Simulation summary

Aluminum incorporated on the cadmium sublattice (Al_Cd) (site 2 of 3) in trigonal Zn3Cd3S4Se2 in #156 (1 in 9) was studied in PBE0 (remark: doubtful), where its net spin moment of the cell equals 0.000 μB and its largest spin moment on one atom equals 0.000 μB.
A two-dimensional structure of ZrCl was studied in GGA-PBEsol (remark: doubtful), where its density of states within about 0.4 eV of the Fermi level equals 0.242 states/eV per atom.
Within PET-OMAD-S+D3(BJ) (machine-learned potential), monoclinic ordered CsPbBr0.25Cl2.75 in #6 is found to have a volume of 30.9 Å³ per atom.
Within GGA-PBEsol, rhombohedral B13C2 is found to have a density of states within about 0.4 eV of the Fermi level of 0.205 states/eV per atom.
Within DFT-LDA, a (0001)-oriented hcp Mg surface in #194 (7.7 Å film) is found to have a work function of 3.93 eV. As measured, the (0001) surface of Mg (P63/mmc) has a work function of 3.86 eV (hcp, (0001) face).
Within GGA-PBEsol, a (10-10)-oriented 4H-SiC surface (8.0 Å film, hydrogen-capped) is found to have an ionization energy of 5.01 eV.
Nitrogen incorporated on the oxygen sublattice (N_O) in rhombohedral AlYLa2O6 in #148 (16.7% N) was studied in r2SCAN meta-GGA, where its net spin moment of the cell equals 1 μB and its largest spin moment on one atom equals 0.559 μB.
a (1 0 0)-oriented tetragonal Al2NiNb surface in #119 (3.8 Å film) was studied in GGA-PBE, where its work function equals 3.93 eV.
hexagonal TiS in #187 was studied in r2SCAN+rVV10, where its mean Fermi velocity equals 2.503 10⁵ m/s.
Within GGA-PBEsol, a (0001)-oriented rhombohedral Cu3InO2 surface in #166 (9.7 Å film) is found to have a mean distance to the nearest neighbour of 1.913 Å, a distance between the film's outermost nuclei of 7.831 Å and a shortest distance between two atoms of 1.809 Å.
Within DFT-LDA, WMoTe4 in Pmn21 (remark: doubtful: it includes the strain energy of another functional's geometry) is found to have a formation energy of -0.18 eV per atom.
A neutral molybdenum-on-selenium antisite defect (Mo_Se) (site 1 of 3) in trigonal ordered MoSe1.5Te0.5 in #156 (24-atom cell, from the pure elements) was studied in r2SCAN+rVV10 (remark: doubtful: it includes the strain energy of another functional's geometry), where its formation energy equals 4.90 eV.
a (0 0 1)-oriented NaCl-type SnAs surface (11.4 Å film) was studied in GGA-PBEsol, where its mean distance to the nearest neighbour equals 2.770 Å, its distance between the film's outermost nuclei equals 9.059 Å and its shortest distance between two atoms equals 2.749 Å.
Within GGA-PBEsol, monoclinic OsSbS in #14 is found to have a volume of 18.3 Å³ per atom.
A neutral Na vacancy (site 2 of 3) in Na2SeO3 in P321 (36-atom cell, from the pure elements) was studied in MACE-MPA-0 (machine-learned potential), where its formation energy equals 2.63 eV.
Within PET-OMAD-S (machine-learned potential), a (1 0 0)-oriented monoclinic ZrHf5N6 surface in #12 (14.5 Å film) is found to have a surface energy of 2.82 J/m².